DFT results

Task: estimate the PET-OMAD-S (machine-learned potential) result for TlPS2TeSe (space group P1).
Answer: bulk modulus K 19 GPa